First-principles data

* Si: silicon with 1 Ge and 1 Sb added, and 3 Si removed, in charge state −1, structure 6b805d: PBEsol total energy change from the initial state -0.79 eV